DFT results

PBE0 gives Rb2Na3(N3)5 (space group P-1, #2) a PBE0 band gap of 5.89 eV.
PBE0 gives SrCaSi2N4 (space group P21) a PBE0 band gap of 5.41 eV.